Calculated properties

formula & case & theory & remark & result \\
\hline
Si at the Σ = 5 (310)[001] symmetric tilt grain boundary in bcc Mo & dopant on Mo site, 6.37 dopant atoms/nm² & r²SCAN + Landauer transport & this method missed its lab check on pure metals' clean boundaries; the solute changed the boundary's structure & change in specific resistance relative to the clean grain boundary 0.54 fΩ m²; area-specific resistance 1.21 fΩ m²; mean electron reflection probability 59.7 %; area-normalized Landauer conductance 0.4949 ×10¹⁵ S/m² \\
Co substituting for Si at the asymmetric 61.9° grain boundary (1 -5 5)/(-7 -1 1) (Σ17) in fluorite CoSi2 & lowest-energy of the configurations sampled, 7.93 antisite atoms nm⁻² & LAK + Landauer transport & the same calculation in r2SCAN missed its lab check on pure metals' clean boundaries; includes any change in the boundary's own structure; a lower structure may exist; without spin, though a magnetic state lies lower; may not be converged & change in specific resistance relative to the clean grain boundary 0.43 fΩ m² \\
Ni substituting for Cu at the (101)[010] symmetric tilt grain boundary in θ-CuAl$_2$ & with 1.08 solute atoms per square nanometre & PBEsol + Landauer transport & the same calculation in r2SCAN missed its lab check on pure metals' clean boundaries; a lower structure of the clean boundary exists; may not be converged & change in specific resistance relative to the clean grain boundary 0.015 fΩ m²; area-specific resistance 0.652 fΩ m²; mean electron reflection probability 39.8 %; area-normalized Landauer conductance 0.6094 ×10¹⁵ S/m² \\
S guest atoms at the symmetric (10-11)[1-210] tilt boundary of hcp Ru & dopant on Ru site, 1.52 dopant atoms/nm² & r²SCAN + Landauer transport & this method missed its lab check on pure metals' clean boundaries; may not be converged & change in specific resistance relative to the clean grain boundary 0.193 fΩ m²; area-specific resistance 0.477 fΩ m²; mean electron reflection probability 43.7 %; area-normalized Landauer conductance 0.9149 ×10¹⁵ S/m² \\
substitutional Mn on Ti sites at the (011) twin boundary in C54 TiSi$_2$ & solute density 3.53 per nm², axis labels chosen so that a < b < c & r²SCAN + Landauer transport & this method missed its lab check on pure metals' clean boundaries; the solute hardly binds there; the solute's site lies off the boundary plane; what a magnetic solute adds depends strongly on the functional; the functionals differ on the solute's moment; may not be converged & change in specific resistance relative to the clean grain boundary 0.865 fΩ m²; area-specific resistance 1.69 fΩ m²; mean electron reflection probability 50.8 %; area-normalized Landauer conductance 0.3006 ×10¹⁵ S/m² \\
W substituting for Al at the Σ3 (112)[1-10] symmetric tilt grain boundary in CsCl-type NiAl & with 4.98 solute atoms per square nanometre & r²SCAN + Landauer transport & this method missed its lab check on pure metals' clean boundaries; the solute changed the boundary's structure; may not be converged & change in specific resistance relative to the clean grain boundary 1.12 fΩ m²; area-specific resistance 1.41 fΩ m²; mean electron reflection probability 59.7 %; area-normalized Landauer conductance 0.4218 ×10¹⁵ S/m² \\
interstitial O atom at the asymmetrical (3 -4 0)/(2 -11 10) boundary of a Σ75 (52.2°) bicrystal of CsCl-type RuAl & site ranked 115 of 127 by stability with a machine-learned interatomic potential (1 = most stable), 0.75 solute atoms/nm² & LAK + Landauer transport & the same calculation in r2SCAN missed its lab check on pure metals' clean boundaries & change in specific resistance relative to the clean grain boundary 0.201 fΩ m²; area-specific resistance 1.61 fΩ m²; mean electron reflection probability for incidence from the (3 -4 0) grain 68.5 %; mean electron reflection probability for incidence from the (2 -11 10) grain 68.7 %; area-normalized Landauer conductance 0.4253 ×10¹⁵ S/m² \\
Cl segregated to the Σ11 (113)[1-10] symmetric tilt GB in face-centred cubic Cu & dopant on Cu site, 4.72 dopant atoms/nm² & LAK + Landauer transport & the same calculation in r2SCAN missed its lab check on pure metals' clean boundaries; may not be converged & change in specific resistance relative to the clean grain boundary 0.835 fΩ m²; area-specific resistance 0.902 fΩ m²; mean electron reflection probability 50.5 %; area-normalized Landauer conductance 0.5600 ×10¹⁵ S/m² \\
interstitial F at the Σ11 (113)[1-10] symmetric tilt grain boundary in L12 Al3Sc & with 1.81 solute atoms per square nanometre & r²SCAN + Landauer transport & this method missed its lab check on pure metals' clean boundaries; may not be converged & change in specific resistance relative to the clean grain boundary -0.26 fΩ m²; area-specific resistance 1.47 fΩ m²; mean electron reflection probability 45.8 %; area-normalized Landauer conductance 0.3106 ×10¹⁵ S/m² \\
Al-doped Σ9 (221)[1-10] symmetric tilt grain boundary in fcc Ir & dopant on Ir site, 2.25 dopant atoms/nm² & PBEsol + Landauer transport & the same calculation in r2SCAN missed its lab check on pure metals' clean boundaries; may not be converged & change in specific resistance relative to the clean grain boundary 0.179 fΩ m²; area-specific resistance 0.789 fΩ m²; mean electron reflection probability 61.0 %; area-normalized Landauer conductance 0.7723 ×10¹⁵ S/m² \\
S at the coherent twin boundary of a Σ3 (111)[1-10] symmetric tilt bicrystal of fcc Rh & dopant on Rh site, 1.33 dopant atoms/nm² & PBEsol + Landauer transport & the same calculation in r2SCAN missed its lab check on pure metals' clean boundaries; may not be converged & change in specific resistance relative to the clean grain boundary 0.0953 fΩ m²; area-specific resistance 0.173 fΩ m²; mean electron reflection probability 27.6 %; area-normalized Landauer conductance 1.594 ×10¹⁵ S/m² \\
interstitial O at the asymmetric 35.4° grain boundary (1 -4 1)/(-11 -4 5) (Σ27) in bcc W & site ranked 46 of 88 from the most stable by a learned potential, 0.78 solute atoms per nm² & PBEsol + Landauer transport & the same calculation in r2SCAN missed its lab check on pure metals' clean boundaries; it moved off that site as it relaxed & change in specific resistance relative to the clean grain boundary 0.074 fΩ m²; area-specific resistance 1.44 fΩ m²; mean electron reflection probability for incidence from the (1 -4 1) grain 57.9 %; mean electron reflection probability for incidence from the (-11 -4 5) grain 57.0 %; area-normalized Landauer conductance 0.3993 ×10¹⁵ S/m² \\